When Mn at the coincidence interface between Ru(0001) and bcc Ta(110) (one solute atom per 0.76 nm², matched at 6:5 surface cells, rotated by 19.5°, Ta strained by 0.2% and -1.8%) is calculated with PBEsol (remark: not checked against measurements; an idealized interface, with no sites tried inside the Ta), the lowest segregation energy, referenced to a substitutional site in bulk Ru (negative values favour segregation) is -0.07 eV. We ran r²SCAN on Si at the Ru(0001)/Ti(0001) coincidence interface (substituting on the most compressed Ru site, one solute atom per 1.01 nm², matched at 16:13 surface cells, rotated by 13.9°, Ti strained by 2.2% and 2.2%) (remark: not checked against measurements; an idealized interface, with no sites tried inside the Ti; a lower structure may exist) and found that its segregation energy ΔE_seg from a bulk Ru substitutional site (negative if bound) is -0.18 eV. When Ni at the Σ7 (0001) twist grain boundary in hcp Ru (one solute atom per 1.33 nm²) is calculated with r²SCAN (remark: this method missed its lab check), the lowest segregation energy, referenced to a substitutional site in bulk Ru (negative values favour segregation) is -0.38 eV. We ran r²SCAN on iron at the coincidence-lattice interface of ruthenium (0001) with the titanium-terminated (111) face of TiN (substituting for Ru 1.2 Å from the interface plane, one solute atom per 1.01 nm², matched at 16:13 surface cells, rotated by 13.9°, TiN strained by 0.3% and 0.3%) (remark: not checked against measurements; an idealized interface, with no sites tried inside the TiN) and found that its segregation energy ΔE_seg from a bulk Ru substitutional site (negative if bound) is -0.25 eV.